the reaction cyclo[CH2CH2CH2CH2CH2CH]* → cyclo[CH2CH2CH2CH2CHCH]* + H* on Mo/N-terminated β-Mo2N(001) was studied in rev-vdW-DF2 (remark: this method missed its lab check), where its transition-state energy relative to the adsorbed reactant equals 0.48 eV.